Computed values

formula & symmetry & system & functional & DFT-PBEsol per-axis ⟨u²⟩^(1/2) of Ge at T = 298 K [Å] \\
\hline
V3Ru5CuGe & #160 & element: Ge & PBEsol, harmonic & 0.063 \\